rev-vdW-DF2 predicts that Al2SnI4Br2 [P1] has an alloy formation enthalpy from the R3 parent compounds Al2SnI6 and Al2SnBr6 of 1.488 meV/atom.